First-principles data

the reaction cyclo[CCHCHCHCHCH]* → cyclo[CCCHCHCHCH]* + H* on Rh(111)
functional: optB88-vdW//rev-vdW-DF2
remark: the same calculation in rev-vdW-DF2 missed its lab check
activation energy from the adsorbed reactant: 0.94 eV

non-crystalline In–Ga–Zn oxide with [In]:[Ga]:[Zn] = 10:1:1, O atom (bonded to 3 In and 1 Zn at 2.09 to 2.31 Å), pristine structure from quench run 4
functional: HSE06 on r2SCAN geometries
remark: such values missed their lab check; a learned potential made the glass
C_Q (e²qQ/h) of ¹⁷O: 3.43 MHz

Si(100)-(2×1), with one F on each dimer atom, etch step (*Si)2(*SiF)SiF + HCl(g) → (*Si)2SiClF + *SiHF (HCl breaking the Si-Si dimer bond), 1.18 nm² cell
functional: RPBE//r2SCAN+rVV10
remark: not checked against measurements
binding energy of the reactant to the surface (negative if bound): 0.16 eV
energy of reaction (infinitely separated reactants to product): -0.37 eV

the gas-phase dissociative electron attachment e⁻ + Te(SiMe3)Cl → Te(SiMe3) + Cl⁻
functional: ωB97M-V//ωB97X-D3(BJ)
remark: not checked against measurements
thermochemical onset at 0 K: -0.99 eV

ZrCp2Cl2 adsorbed on hydroxylated α-Al2O3(0001), with 15.3 bridging OH per nm², molecularly adsorbed at 0.73 per nm²
functional: HSE06-D3//r2SCAN+rVV10
remark: not checked against measurements
adsorption energy (negative if bound): -1.19 eV

N_O defect in a-In-Zn-O (In/Zn = 2/1), at the oxygen site bound to zinc at 2.07 and 2.10 Å and to indium at 2.17 and 2.32 Å prior to defect formation
functional: r2SCAN
remark: a learned potential made the glass; not checked against measurements, and a related check on crystals missed; a single hole may be bound too weakly; one site in one model; in a larger cell the conduction band may take its electrons
effective two-electron correlation energy (U_eff): 0.44 eV

isolated Ag⁰–Os⁰ atom pair, lowest-energy state found, classical scattering from the repulsive branch, as a function of c.m. collision energy
functional: scalar-relativistic CCSD(T)
remark: not checked against measurements
σMT(E = 100 eV): 5.23 Å²

(110) surface of molybdenum with a 2×1 superstructure of oxygen in threefold hollows at half-monolayer coverage, C atom (bonded to H, O and C, and to 2 Mo of the surface) of intact adsorbed butanal, adsorbate coverage of 0.89 per nm²
functional: r2SCAN+rVV10
C–H bond length: 1.11 Å
C–O bond length: 1.40 Å
d(C–C): 1.51 Å
length of the shortest bond from carbon to surface molybdenum: 2.37 Å
longest C–Mo bond length to the surface: 2.68 Å
height above the topmost non-hydrogen atom of the adsorbate-free surface: 0.9 Å

aqueous [Cu(SO3)(H2O)3] complex, square pyramidal, doublet, ligand bound by 2 O; ligand, in any protonation state: sulfite
functional: ωB97M-V/SMD//B3LYP-D4 with no outer waters
intrinsic atomic orbital partial charge on copper: 1.34 e
q_IAO(SO3 ligand): -1.55 e
IAO group charge averaged over the water ligands: 0.07 e
IAO charge on the most positive H: 0.442 e
spin population at the Cu center: 0.71

B at the coincidence interface of Ru(0001) with Si-terminated 3C-SiC(111), one solute atom per 0.76 nm², matched at 4:3 surface cells, rotated by 30°, SiC strained by 1.4% and 1.4%
functional: r2SCAN
remark: not checked against measurements; an idealized interface, with no sites tried inside the SiC
segregation energy from interstitial solution in bulk ruthenium to the energetically most favourable site (negative if bound): -1.45 eV

Ge(100)-2×1 surface saturated with H–Ge–Ge–SH dimers, all oriented the same way within a row, surface Ge atom (bonded to 4 Ge; 3.4 Å below the surface's top heavy atom; one of 8 alike)
functional: HSE06 ΔSCF on r2SCAN+rVV10 geometries
remark: its lab check passed, but had no case like this; a 3p hole stands in for the 3d one
Ge 3d5/2 binding energy (referenced to the vacuum level, calibrated to one measured line): 34.21 eV
Ge 3d5/2 binding energy shift relative to the substrate peak: -0.03 eV

amorphous SiO2 with 4.1 OH/nm², reaction O-H* + SiMe3(OMe) → O-SiMe3* + MeOH (first ligand exchange), surface supercell of 1.45 nm²
functional: ωB97M-V//r2SCAN+rVV10
remark: r2SCAN+rVV10 missed its lab check on barriers; one patch of a glass that a learned potential made
forward reaction barrier from the adsorbed state: 1.46 eV
saddle-point energy relative to the separated reactants: 0.37 eV
reverse activation barrier measured from the adsorbed final state: 1.25 eV
overall energy barrier including desorption (largest rise from any state to a later one): 1.46 eV

clean amorphous InGaZnO4, C atom (bonded to 3 H and Si; one of 3 alike) of intact adsorbed SiMe3Cl, adsorbate coverage of 0.86 per nm²
functional: HSE06 ΔSCF on r2SCAN+rVV10 geometries
remark: not checked against measurements; one small patch, and a learned potential made the glass; at best metastable, as a reacted form is lower
C 1s BE shift referenced to C attached to 3 H and one Si in chlorotrimethylsilane vapor: 0.12 eV

amorphous InZnO_x (In/Zn = 1/2), O atom (bonded to 3 In and 1 Zn; 2.72 Å from the defect) at an O vacancy holding one H (charge -1; as H on metal; the missing O was bonded to 4 In; nearest metals In at 1.9 Å, In at 2.2 Å, In at 2.3 Å, In at 2.7 Å and Zn at 2.9 Å)
functional: r2SCAN
remark: not checked against measurements; a learned potential made the glass; it may ionize in a larger cell; metals trap two of the electrons, and in HSE06 such forms are almost never as stable as charge +1; without the cell's charged background, about 0.2 eV higher per unit of positive charge; with the core hole its sign may differ
O 1s binding energy shift in the initial-state approximation, relative to the O mean in the pristine film: 0.09 eV
O 1s binding energy shift without final-state effects, relative to the same atom in the absence of the defect: -0.10 eV

F(ads) on the Ir (111) facet, lowest-energy site at a coverage of 1.7 F/nm²
functional: rev-vdW-DF2
remark: this method missed its lab check on pure metals
adsorption energy (F taken from gaseous HF minus ½ H2, negative if exothermic): 0.22 eV

amorphous In-Ga-Zn oxide (In:Ga:Zn = 1:1:2), O atom (bonded to 1 In, 1 Ga and 2 Zn; 3.22 Å from the defect) at an O vacancy holding two H (charge +2; as one H on metal and a hydroxyl; the missing O was bonded to 2 In and 2 Zn; nearest metals Zn at 1.8 Å, In at 2.1 Å, In at 2.4 Å, Zn at 3.0 Å and Ga at 3.4 Å)
functional: r2SCAN
remark: not checked against measurements; a learned potential made the glass; without the cell's charged background, about 0.2 eV higher per unit of positive charge; with the core hole its sign may differ
O 1s binding energy shift in the initial-state approximation, relative to the O mean in the pristine film: -0.52 eV
O 1s binding energy shift without final-state effects, relative to the same atom in the absence of the defect: 0.05 eV

non-crystalline In–Ga–Zn oxide with [In]:[Ga]:[Zn] = 3:2:1, O atom (bonded to 2 In and 1 Ga; 3.32 Å from the defect) at an O vacancy holding one H (charge +1; as H on metal; the missing O was bonded to 3 In and 1 Ga; nearest metals Ga at 2.1 Å, In at 2.2 Å, In at 2.3 Å, In at 2.6 Å and Zn at 3.6 Å)
functional: LAK on r2SCAN geometries
remark: such values missed their lab check; a learned potential made the glass
C_Q (e²qQ/h) of ¹⁷O: 5.21 MHz

dissociation step Al(CH3CH(CH2)CH3)F_ads → Al(CH3CH(CH2)CH3)_ads + F_ads at the Al/Ir-terminated (110) face of IrAl
functional: rev-vdW-DF2
breaking Al-F bond distance at the TS: 2.49 Å
absolute value of the transition-state imaginary frequency, frozen slab: 149 1/cm
net Bader charge of the adsorbate at the transition state: 0.32 e
zero-point energy contribution to the forward activation barrier: -0.01 eV

Ru (hcp) bicrystal with a (33-62) symmetric tilt boundary, rotation axis [1-100]
functional: RPBE
remark: the same calculation in r2SCAN missed its lab check
grain boundary energy: 1.756 J/m²

4H-SiC, hydrogen–chlorine complex (H(i)–Cl(C)), 4H polytype, charge -1, C1 but nearly Cs symmetry, local vibrational mode: the 2nd highest of 3
functional: r2SCAN
vibrational frequency in the harmonic approximation: 1424 1/cm
harmonic frequency with the defect's H replaced by D: 1054 1/cm

a vacancy of O at the 180° domain wall on (100) in polar orthorhombic (Pca21) Hf0.5Zr0.5O2, with the tetragonal pattern reversed and the polar layers in register, cations ordered in planes that alternate along c, charge +2, defect at (0.25, 0.25, 0.25) of the non-polar parent's cell, 4-fold O site, one defect per 51 Å² of wall, wall moving with oxygen crossing the cation plane
functional: LDA on r2SCAN+rVV10 geometries
remark: not checked against measurements
pristine-wall migration barrier for the same area of wall: 0.138 eV

gaseous Sb(NH2)3, name: triamidoantimony
functional: r2SCAN-D4//ωB97X-D3(BJ)
remark: not checked against measurements
first vertical ionization energy: 8.39 eV
adiabatic IP: 7.85 eV

the reaction CH2NH2* → CHNH2* + H* on Al-terminated RuAl(100)
functional: RPBE//rev-vdW-DF2
activation energy from the adsorbed reactant: 1.63 eV

bare TiN(100), RuO4 adsorbed on a full inhibitor layer of 1,2,4-triazole (bound by triazole → C2H2N3* + ½ H2; 5.6 per nm²), 1.78 nm² cell
functional: transition-state theory on rev-vdW-DF2//r2SCAN+rVV10
remark: not checked against measurements; with estimated vibrations
Arrhenius Ea for molecular desorption at 250 °C: 0.28 eV
base-10 logarithm of the rate constant for desorption of the intact molecule in s⁻¹ at 150 °C: 12.0
base-10 logarithm of the rate constant for desorption of the intact molecule in s⁻¹ at 250 °C: 12.7
base-10 logarithm of the rate constant for desorption of the intact molecule in s⁻¹ at 350 °C: 13.1